* GeSn9 in R3m, +3% biaxial strain in the (0001) plane: GFN1-xTB (tight binding) E_strain 17.38 meV atom⁻¹, ⟨σ∥⟩ (tension positive) 2.716 GPa